First-principles data

Si with 3×10¹⁶ cm⁻³ Ga at +0.3% strain | VASP (PBEsol) | E_b 43.2 meV | carrier freeze-out temperature 130 K
InP doped with cadmium to a concentration of 1×10¹⁵ cm⁻³ at a strain of +0.5% | VASP (r²SCAN) | E_b 43.3 meV | rms radial extent 2.38 nm
InP:Mg ([Mg] = 1×10¹³ cm⁻³, ε = +0.6%) | VASP (r²SCAN) | E_b 31.6 meV | rms radial extent 3.12 nm | carrier freeze-out temperature 38.4 K
Zn-doped GaAs (1×10¹⁵ cm⁻³) | VASP (PBEsol) | E_b 26.7 meV | rms radial extent 4.38 nm | carrier freeze-out temperature 51.7 K
silicon under +0.36% strain with aluminum impurities at a concentration of 3×10¹⁶/cm³ | VASP (r²SCAN) | E_b 40.6 meV | rms radial extent 2.65 nm | carrier freeze-out temperature 127 K
GaP with 1×10¹³ cm⁻³ Mg at +0.4% strain | VASP (PBEsol) | E_b 44.9 meV | rms radial extent 2.54 nm
GaAs with 7.5×10¹⁴ cm⁻³ Ge at +0.6% strain | VASP (r²SCAN) | E_b 24.7 meV | rms radial extent 3.82 nm | carrier freeze-out temperature 54.3 K
Si with 1×10¹³ cm⁻³ As at −0.3% strain | VASP (r²SCAN) | E_b 39.6 meV | rms radial extent 2.87 nm | carrier freeze-out temperature 40.8 K
InP doped with zinc to a concentration of 1×10¹⁵ cm⁻³ at a strain of +0.5% | VASP (r²SCAN) | E_b 39.2 meV | rms radial extent 2.59 nm | carrier freeze-out temperature 73.5 K
Sb-doped Si with a dopant concentration of 7×10¹⁴/cm³ and −0.025% strain | effective-mass theory with HSE06 parameters and dopant level | E_b 35.9 meV | rms radial extent 3.11 nm
InP:C ([C] = 4×10¹³ cm⁻³, ε = +0.6%) | VASP (PBEsol) | E_b 32.4 meV | rms radial extent 3.09 nm
SiC doped with phosphorus to 1.2×10¹⁶ cm⁻³ and strained by +0.44% | VASP (PBEsol) | E_b 44.0 meV | rms radial extent 2.98 nm | carrier freeze-out temperature 115 K
GaP doped with zinc to a concentration of 1×10¹⁵ cm⁻³ at a strain of +0.5% | VASP (r²SCAN) | E_b 53.9 meV | rms radial extent 2.14 nm
Si with 3×10¹⁴ cm⁻³ P | VASP (PBEsol) | E_b 36.6 meV | rms radial extent 3.11 nm | carrier freeze-out temperature 52.3 K
GaP doped with beryllium to a concentration of 1×10¹⁵ cm⁻³ at a strain of +0.5% | VASP (r²SCAN) | E_b 45.9 meV | rms radial extent 2.45 nm
GaP with 5×10¹⁶ cm⁻³ Cd at +0.39% strain | VASP (PBEsol) | E_b 60.5 meV | rms radial extent 1.99 nm | carrier freeze-out temperature 174 K